Computed values

Q: What does RPBE//rev-vdW-DF2 give for the elementary step SiHF* → SiH* + F* at the Ni/Si-terminated (111) surface of NiSi (remark: the surface itself rearranges)?
A: The forward barrier E_a,fwd, referenced to the adsorbed reactant is 0.54 eV.